Mo₂BC [Cmcm, No. 63], substitutional silicon impurity at the carbon site, 1 out of 8; r2SCAN; lattice constant a: 3.145 Å; lattice constant b: 17.54 Å; lattice constant c: 3.098 Å; mean distance from the doped site to its 6 nearest neighbours: 2.376 Å; change in volume per atom: 3.357 %
B₄P₂AsSb [R3m, No. 160], neutral phosphorus vacancy (site 2 of 2), supercell size: 72 atoms, reference: pure elements; HSE06 (remark: doubtful: it includes the strain energy of another functional's geometry); formation energy: 6.21 eV
CsAuF6 [R-3m], (11-20) surface, 12.1 Å film; HSE06; mean distance to the nearest neighbour: 2.053 Å; distance between the film's outermost nuclei: 10.83 Å; shortest distance between two atoms: 1.888 Å
CuZrP2 [P4/nmm]; PBEsol; lowest optical phonon at the zone centre (negative if imaginary): 92.99 cm⁻¹
Ca2Zn3Ga4Si [C222], Al substituting for Ga (site 3 of 3), 1 in 12; r2SCAN; density of states within about 0.4 eV of the Fermi level: 0.236 states/eV per atom
Fe12CoNi3 [Pm-3m]; PBEsol; calculated band gap: 0.00 eV
HfWO₄ [I4₁md, No. 109], (110) facet, film 7.2 angstroms in thickness; HSE06 (remark: doubtful: it includes the strain energy of another functional's geometry); surface energy: 1.13 J/m²
MgLaYAg [P4mm]; r2SCAN; density of states within about 0.2 eV of the Fermi level: 0.921 states/eV per atom; mean Fermi velocity: 2.748 10⁵ m/s
TiMo2NbSe8 [Pmm2]; rev-vdW-DF2; formation energy: -0.78 eV per atom
AmP [Fm-3m], (110) surface, 8.0 Å film; HLE17; work function: 4.00 eV
CeSbTe, (001) film, about 9 Å thick; r2SCAN; work function: 4.98 eV
pyrite-type SnO2 [Pa-3], Co substituting for Sn, 1 in 8; r2SCAN; net spin moment of the cell: 5 μB; largest spin moment on one atom: 3.238 μB
Hf₂MoFe₃ [R3̄m, No. 166]; optPBE-vdW (remark: not the ground state); density of states within about 0.4 eV of the Fermi level: 1.138 states/eV per atom; spin polarisation near the Fermi level: -8.14 %; largest spin moment on one atom: 1.500 μB
MnS2 [Pm], neutral S vacancy (site 2 of 4), 24-atom cell; PBEsol+DMFT; largest lasting moment of a d shell in the paramagnet: 2.924 μB; largest instantaneous moment of a d shell: 3.231 μB
Sc4AsS3 [I4/mmm], neutral S vacancy (site 1 of 2), 32-atom cell; PBEsol; density of states within about 0.4 eV of the Fermi level: 0.484 states/eV per atom
Zr₂MoGe₂ [P4/mbm, No. 127], (101) facet, film 9.9 angstroms in thickness; optPBE-vdW; calculated band gap: 0.00 eV
TiNb [I4/mmm, No. 139], (110) facet, film 8.2 angstroms in thickness; HSE06 (remark: doubtful: it includes the strain energy of another functional's geometry); surface energy: 1.95 J/m²
ScMoO2 [R-3m]; CHGNet 0.3.0 (machine-learned potential); lowest optical phonon at the zone centre (negative if imaginary): 107.8 cm⁻¹
YMnNi₄ [F4̄3m, No. 216], substitutional zirconium impurity at the yttrium site, 1 out of 4; r2SCAN; lattice constant a: 6.853 Å; mean distance from the doped site to its 16 nearest neighbours: 2.833 Å; change in volume per atom: -1.528 %
HfZrS₂Se₂ [P2/m, No. 10], neutral hafnium vacancy (next to 2 S and 4 Se), supercell size: 24 atoms, reference: pure elements; HSE06+D3(BJ) (remark: doubtful: it includes the strain energy of another functional's geometry); formation energy: 7.96 eV
WRh₅ [Amm2, No. 38]; mBEEF; density of states within about 0.2 eV of the Fermi level: 0.967 states/eV per atom
Al₂AsN [Cm, No. 8]; r2SCAN (remark: doubtful); hole mass (harmonic mean over directions): 0.622 m_e
In₅SnSbAs₂Te [P1, No. 1]; r2SCAN; density: 5.512 g/cm³; mean distance to the nearest neighbour: 2.717 Å; lattice constant a: 6.414 Å; lattice constant b: 7.832 Å; lattice constant c: 7.845 Å; mean distance from Sb to its 4 nearest neighbours: 2.835 Å
RuIr₂Co₂ [P3̄m1, No. 164], (101̄0) facet, film 6.9 angstroms in thickness; PBEsol; surface energy: 3.17 J/m²
Cd₅Se₂Te₃ [Cm, No. 8], substitutional phosphorus impurity at the selenium site, 1 out of 6; PBEsol; substitution energy: 1.78 eV
TaMo₂ [P4/mmm, No. 123]; PBEsol; density of states within about 0.2 eV of the Fermi level: 0.469 states/eV per atom; shear modulus (Hill average): 107.9 GPa; Young's modulus (Hill average): 284.2 GPa; elastic constant C11: 446.8 GPa; elastic constant C12: 163.3 GPa; elastic constant C13: 165.3 GPa
Li3IrO4 [P-1], neutral O vacancy (next to 1 Ir and 5 Li), 32-atom cell, from the pure elements; PBEsol; formation energy: 3.29 eV
LaRh₂CoB [P4/mmm, No. 123], neutral antisite cobalt on the lanthanum sublattice, supercell size: 30 atoms, reference: pure elements; HSE06 (remark: doubtful: it includes the strain energy of another functional's geometry); formation energy: 1.73 eV
Co₃Al₃Si [R3̄m, No. 166], substitutional bismuth impurity at the silicon site, 1 out of 4; HSE06 (remark: doubtful: it includes the strain energy of another functional's geometry); substitution energy: 2.57 eV
B2 ScPt [Pm3̄m, No. 221], (110) facet, film 6.9 angstroms in thickness; r²SCAN+SOC; density of states within about 0.2 eV of the Fermi level: 0.614 states/eV per atom
Hf₅Fe₂Au [I4/mcm, No. 140], neutral gold vacancy, supercell size: 32 atoms, reference: pure elements; PBEsol; formation energy: 2.71 eV
Cr₈Rh [I4/mmm, No. 139], (101) facet, film 10.8 angstroms in thickness; r2SCAN; density of states within about 0.2 eV of the Fermi level: 0.980 states/eV per atom